{"formula": "(La, Cl) co-doped anatase TiO₂ (2 La_Ti + 2 Cl_O in 8 f.u.)", "case": "energetically most favorable arrangement found, stress-free cell (P1̄)", "xc": "r²SCAN+rVV10", "remark": "not checked against measurements; the anatase cell is probably only metastable; the anatase cell is partly reconstructed", "average La–ligand bond length [Å]": 2.450, "shortest La–ligand distance [Å]": 2.337, "La effective coordination number": 5.9, "Δr_max(La) from the ideal site [Å]": 0.61, "average Ti–ligand bond length [Å]": 1.897, "shortest Ti–ligand distance [Å]": 1.742}
{"formula": "perovskite-structured LaErO₃", "case": "SG Pnma, stress = 0", "xc": "r²SCAN+rVV10", "remark": "not checked against measurements", "average La–ligand bond length [Å]": 2.469, "shortest La–ligand distance [Å]": 2.362, "La effective coordination number": 5.5, "Δr_max(La) from the ideal site [Å]": 0.31, "average Er–ligand bond length [Å]": 2.228, "shortest Er–ligand distance [Å]": 2.213}
{"formula": "rutile TiO2 with 1 La for Ti and 1 P for Ti in 8 formula units", "case": "lowest arrangement found, stress-free, space group P1", "xc": "r²SCAN+rVV10", "remark": "not checked against measurements; the rutile cell is partly reconstructed", "average La–ligand bond length [Å]": 2.494, "shortest La–ligand distance [Å]": 2.328, "La effective coordination number": 6.8, "Δr_max(La) from the ideal site [Å]": 1.28, "average Ti–ligand bond length [Å]": 1.902, "shortest Ti–ligand distance [Å]": 1.749}
{"formula": "perovskite (BaTiO₃)_8 cell with La occupying 2 of the Ba positions and 1 more left vacant", "case": "minimum-energy configuration among those examined, no residual stress, sp. gr. Cm", "xc": "r²SCAN+rVV10", "remark": "not checked against measurements", "average La–ligand bond length [Å]": 2.698, "shortest La–ligand distance [Å]": 2.570, "La effective coordination number": 11.7, "Δr_max(La) from the ideal site [Å]": 0.11, "average Ba–ligand bond length [Å]": 2.805, "shortest Ba–ligand distance [Å]": 2.717}
{"formula": "perovskite-structured LaInO₃", "case": "SG Pnma, stress = 0", "xc": "r²SCAN+rVV10", "remark": "not checked against measurements", "average La–ligand bond length [Å]": 2.495, "shortest La–ligand distance [Å]": 2.374, "La effective coordination number": 6.2, "Δr_max(La) from the ideal site [Å]": 0.33, "average In–ligand bond length [Å]": 2.165, "shortest In–ligand distance [Å]": 2.157}
{"formula": "perovskite LaScO3", "case": "(111) film at +2% biaxial strain, space group P21/c", "xc": "r²SCAN+rVV10", "remark": "not checked against measurements", "average La–ligand bond length [Å]": 2.528, "shortest La–ligand distance [Å]": 2.389, "La effective coordination number": 6.6, "Δr_max(La) from the ideal site [Å]": 0.27, "average Sc–ligand bond length [Å]": 2.115, "shortest Sc–ligand distance [Å]": 2.095}
{"formula": "perovskite-structured LaAlO₃", "case": "(111)-oriented film under +2% biaxial strain, space group R3̄c", "xc": "r²SCAN+rVV10", "remark": "not checked against measurements", "average La–ligand bond length [Å]": 2.658, "shortest La–ligand distance [Å]": 2.529, "La effective coordination number": 11.0, "Δr_max(La) from the ideal site [Å]": 0.00, "average Al–ligand bond length [Å]": 1.920, "shortest Al–ligand distance [Å]": 1.920}